First-principles data

At the HSE06 hybrid DFT level, Be_Si in 4H-SiC (4H polytype, charge 0, spin 1, on the hexagonal site of Si, about Cs symmetry, nucleus: C with 4 Si at 1.88 to 1.90 Å, 3.01 Å from the atom with the most spin, mean of 2 alike) shows a ¹³C hyperfine A-tensor eigenvalue closest to zero of 1.91 MHz, an intermediate-magnitude principal value of the ¹³C hyperfine tensor of 2.31 MHz, a largest-magnitude principal component of the carbon-13 HFC tensor of 9.94 MHz and a core-polarization contribution to the ¹³C isotropic hyperfine coupling constant of -2.98 MHz.